Compound; Case; Functional; Remark; Calculated mean energy of the Ce f level in the gap (above the valence band edge) [eV]; Calculated bottom of the Ce f level in the gap (above the valence band edge) [eV]; Calculated top of the Ce f level in the gap (above the valence band edge) [eV]; Filling of the Ce f level in the gap [%]; Share on Ce of the Ce f level in the gap [%]
Zn₂SnO₄ (P₄₁₂₂) with 25% of the Sn sites occupied by Ce (3.1×10²¹ cm⁻³); regularly spaced neutral dopants, constrained to the pristine r2SCAN cell, no SO coupling; TASK on r2SCAN geometries; not checked against measurements; 2.93; 2.49; 3.56; 0.0; 95